Computed values

| Compound | Space group | Case | measured | Method | Remark | Result |
|---|---|---|---|---|---|---|
| Fe$_{8}$Co$_{7}$Ni | P4/mmm | - | - | vdW-DF-cx | - | density of electronic states g(E) within roughly 0.4 eV on either side of the Fermi level 0.828 states/eV per atom; spin polarization ratio near the Fermi energy -60.24 %; largest on-site spin moment 2.841 μB |
| HfNbTi$_{2}$O$_{8}$ | Pm | - | - | revTPSS | doubtful | density of electronic states g(E) within roughly 0.4 eV on either side of the Fermi level 0.311 states/eV per atom; spin polarization ratio near the Fermi energy 44.72 % |
| Ni (nickel) | - | spin-paired calculation | - | rSCAN | doubtful: the average over energy may be far from the value at the Fermi level itself, and can even change the other way | density of electronic states g(E) within roughly 0.4 eV on either side of the Fermi level 2.105 states/eV per atom |
| Ti$_{2}$Pt$_{3}$S$_{2}$Se$_{8}$ | P$\bar{3}$m1 | - | - | GFN1-xTB (tight binding) | - | density of electronic states g(E) within roughly 0.4 eV on either side of the Fermi level 0.868 states/eV per atom |
| Ta$_{5}$MoC$_{3}$N$_{3}$ | P3m1 | [11$\bar{2}$0] axis strained by +2%, remaining dimensions unchanged | - | PBEsol | - | density of electronic states g(E) within roughly 0.4 eV on either side of the Fermi level 0.362 states/eV per atom; strain-induced change in total energy 7.830 meV/atom; uniaxial stress (tension positive) 12.25 GPa |
| ZrSi$_{5}$Ge$_{6}$ | P3m1 | - | - | PBE | doubtful | density of electronic states g(E) within roughly 0.4 eV on either side of the Fermi level 0.223 states/eV per atom |
| CoPtSi$_{4}$ | R$\bar{3}$m | lattice parameters set to CoNiSi$_{4}$ values | - | r2SCAN | - | density of electronic states g(E) within roughly 0.4 eV on either side of the Fermi level 0.162 states/eV per atom |
| Cu3Au-type Pt$_{3}$Mn | - | spin-paired calculation | - | PBE | - | density of electronic states g(E) within roughly 0.4 eV on either side of the Fermi level 1.987 states/eV per atom; total energy relative to the ferromagnetically initialized calculation 1468 meV per Mn atom |
| AlPN2 | Amm2 | - | - | r2SCAN+rVV10 | doubtful | density of electronic states g(E) within roughly 0.4 eV on either side of the Fermi level 0.184 states/eV per atom |
| PbSiCSn | P3m1 | - | - | LDA | - | density of electronic states g(E) within roughly 0.4 eV on either side of the Fermi level 0.342 states/eV per atom |
| NbTi3O8 | Pmm2 | -2.4% biaxial strain in the (010) plane | - | PBE | doubtful | density of electronic states g(E) within roughly 0.4 eV on either side of the Fermi level 0.334 states/eV per atom |
| Hf$_{2}$Zr$_{3}$Ti$_{3}$Si$_{8}$ | Pmm2 | - | - | optB88-vdW | - | density of electronic states g(E) within roughly 0.4 eV on either side of the Fermi level 0.509 states/eV per atom |
| SbB$_{5}$N$_{6}$ | P$\bar{6}$m2 | - | - | PBE+D3(BJ) | - | density of electronic states g(E) within roughly 0.4 eV on either side of the Fermi level 0.155 states/eV per atom |
| BaCoO$_{2}$ | P3$_{1}$21 | - | - | vdW-DF2 | - | density of electronic states g(E) within roughly 0.4 eV on either side of the Fermi level 0.513 states/eV per atom; spin polarization ratio near the Fermi energy -96.22 %; largest on-site spin moment 2.429 μB |
| ordered Ni$_{2}$Ge$_{0.75}$Si$_{0.25}$ | Pmm2 | under uniaxial strain of -1.5% in the [010] direction | - | PBEsol | - | density of electronic states g(E) within roughly 0.4 eV on either side of the Fermi level 0.549 states/eV per atom; strain-induced change in total energy 2.349 meV/atom; uniaxial stress (tension positive) -4.580 GPa |
| rock salt cadmium(II) selenide | - | starting from the halite prototype | - | PBE+D3(BJ) | doubtful | density of electronic states g(E) within roughly 0.4 eV on either side of the Fermi level 0.167 states/eV per atom |
| Hf2NbVO8 | Cmm2 | -3% uniaxial strain along [100] | - | LDA | doubtful | density of electronic states g(E) within roughly 0.4 eV on either side of the Fermi level 0.327 states/eV per atom; spin polarization ratio near the Fermi energy 91.42 % |
| orthorhombic TiNiSi | Pnma | biaxial ε$_{∥}$ = -1.5%, (010) plane | - | PBE | - | density of electronic states g(E) within roughly 0.4 eV on either side of the Fermi level 0.540 states/eV per atom |
| ZrTa4W3C8 | R3m | - | - | PBEsol | - | density of electronic states g(E) within roughly 0.4 eV on either side of the Fermi level 0.380 states/eV per atom |
| Co$_{5}$Pd$_{3}$Pb$_{2}$Ge$_{2}$ | Pmm2 | external pressure of 4.5 GPa | - | r2SCAN+rVV10 | - | density of electronic states g(E) within roughly 0.4 eV on either side of the Fermi level 0.604 states/eV per atom; spin polarization ratio near the Fermi energy -40.09 %; largest on-site spin moment 1.670 μB |
| L10 CoPd | - | magnetic moments reversed on every other (110) plane | CoPd (phase not stated): ordered moment = 2 μB (for Co, neutron diffraction) | PBE | - | density of electronic states g(E) within roughly 0.4 eV on either side of the Fermi level 2.155 states/eV per atom; largest on-site spin moment 1.490 μB; energy relative to the ferromagnetically initialized state 319.6 meV per Co atom |
| TiV$_{3}$O$_{8}$ | P2/m | biaxial ε$_{∥}$ = -2.25%, (001) plane | - | revPBE | - | density of electronic states g(E) within roughly 0.4 eV on either side of the Fermi level 0.398 states/eV per atom; spin polarization ratio near the Fermi energy 86.59 %; largest on-site spin moment 1.123 μB |
| CoNi$_{4}$Si$_{10}$ | R$\bar{3}$m | under uniaxial strain of +0.75% in the [0001] direction | - | LDA | - | density of electronic states g(E) within roughly 0.4 eV on either side of the Fermi level 0.224 states/eV per atom; strain-induced change in total energy 0.598 meV/atom; uniaxial stress (tension positive) 1.860 GPa |
| LaSb$_{2}$ (lanthanum diantimonide) | Cmce | - | - | LAK | doubtful | density of electronic states g(E) within roughly 0.4 eV on either side of the Fermi level 0.340 states/eV per atom |
| HfWTi$_{2}$O$_{8}$ | P$\bar{4}$m2 | biaxial ε$_{∥}$ = +2%, (110) plane | - | PBE | doubtful | density of electronic states g(E) within roughly 0.4 eV on either side of the Fermi level 0.441 states/eV per atom; spin polarization ratio near the Fermi energy 49.26 % |
| Ag7CuNi4Sn4 | Pm | +1% biaxial strain in the (010) plane | - | PBE | - | density of electronic states g(E) within roughly 0.4 eV on either side of the Fermi level 0.449 states/eV per atom; strain-induced change in total energy 1.056 meV/atom; mean in-plane stress σ$_{∥}$ (positive = tensile) 0.976 GPa |
| ordered Ta$_{0.5}$Nb$_{0.5}$N | Imm2 | 58% unlike-species pairs, Imm2 ordering | - | LAK | - | density of electronic states g(E) within roughly 0.4 eV on either side of the Fermi level 0.051 states/eV per atom |
| SnSTe | P3m1 | external pressure of 6 GPa | - | vdW-DF-cx | - | density of electronic states g(E) within roughly 0.4 eV on either side of the Fermi level 0.402 states/eV per atom |
| Au7Ag3Sn2Bi3 | P3m1 | at 3 GPa | - | PBE | - | density of electronic states g(E) within roughly 0.4 eV on either side of the Fermi level 0.348 states/eV per atom |
| TlSe (thallium monoselenide) | I4/mcm | lattice parameters set to TlTe values | - | r2SCAN | doubtful | density of electronic states g(E) within roughly 0.4 eV on either side of the Fermi level 0.341 states/eV per atom |
| PbSi$_{5}$C$_{2}$Ge$_{4}$ | Cm | - | - | r2SCAN | - | density of electronic states g(E) within roughly 0.4 eV on either side of the Fermi level 0.049 states/eV per atom |
| Ta$_{2}$NbWO$_{8}$ | Imm2 | - | - | r2SCAN | - | density of electronic states g(E) within roughly 0.4 eV on either side of the Fermi level 0.369 states/eV per atom |